DFT results

W in an interstitial position in cubic gallium monoarsenide was studied in DD-RSH-CAM, where its nearest-neighbour W–Ga distance, charge state +3 equals 2.68 Å, its nearest-neighbour W–Ga distance, charge state +2 equals 2.56 Å, its nearest-neighbour W–Ga distance, charge state +1 equals 2.53 Å and its nearest-neighbour W–Ga distance, charge state 0 equals 2.54 Å.
the gas-phase dissociative ionization e⁻ + Si(NH2)(OMe)3 → Si(OMe)3⁺ + NH2 + 2 e⁻ was studied in PBE0-D3(BJ)//ωB97X-D3(BJ) (remark: not checked against measurements), where its thermochemical threshold at 0 K equals 10.90 eV.
an intact O₂ molecule in the interstitial space of amorphous In–Ga–Zn oxide (In/Ga/Zn = 1/3/6) (at a site beside a void where it rests at charge 0 as a triplet O2 molecule, with O bonded to no metal, and O bonded to Zn at 2.43 Å) was studied in DD-PBE0 (remark: a learned potential made the glass; not checked against measurements, and a related check on crystals missed; one site in one model), where its U_eff equals 0.18 eV.
gaseous SeH(NHMe) (name: hydrido(methylamido)selenium) was studied in ωB97X-D3(BJ), where its Hirshfeld charge of the selenium atom equals 0.03 e, its Hirshfeld net atomic charge of the lone H substituent at the central Se equals 0.02 e and its Hirshfeld charge on the methylamido ligand equals -0.05 e.
Within RPBE//rev-vdW-DF2, NH decomposition (NH* → H* + N*) over Mo(110) already covered by 7.1 NH per nm² (1.12 nm² cell) (remark: the layer rearranges into a higher form than its reference, and a lower one may exist; the layer has a lower arrangement that the search missed; the search may have missed a lower arrangement of the layer) is found to have a forward activation barrier from the adsorbed reactant of 1.23 eV.
adsorbed SiH₂I₂ on a hydroxylated wurtzite ZnO(101̄0) slab with 3.0 terminal OH, 3.0 bridging OH and 3.0 H₂O per square nanometre (coverage 0.75 per nm², intact) was studied in ωB97M-V//r2SCAN+rVV10 (remark: not checked against measurements; at best metastable, as a reacted form is lower in r2SCAN+rVV10), where its binding energy to the surface (negative if bound) equals -1.36 eV.
Within DFT-PBEsol, the band of the bend of OH bonded to Si (mixed with the motion of the slab's own bonds; Si-O stretch of OH bonded to Si; 8 modes per cell) on α-cristobalite SiO₂(101) with a single-silanol density of 4.9 nm⁻² (1.6 nm² cell) (remark: not checked against measurements) is found to have an out-of-plane IR intensity per cell of 790 km/mol.
Within LC-ωPBE-D3(BJ)/SMD//B3LYP-D4 with no outer waters, the aqueous conversion of [RuO2F3(H2O)]⁻ (distorted octahedral, triplet) to [RuO2F3]⁻ (trigonal bipyramidal, singlet) (balanced by liquid water) (remark: not checked against measurements) is found to have a standard-state Gibbs free energy change (25 °C) of 13.4 kJ mol⁻¹.